First-principles data

Task: estimate the DFT-r2SCAN result for Ta5CN4 (space group Amm2).
Answer: density 14.83 g/cm³, energy above competing phases 86 meV/atom, cohesive energy 7.79 eV/atom and states at Fermi level 0.43 per eV per atom

Task: estimate the DFT-PBEsol result for intermetallic NaNiGa2Al4 (space group #123).
Answer: density 3.90 g/cm³ and states at Fermi level 0.32 per eV per atom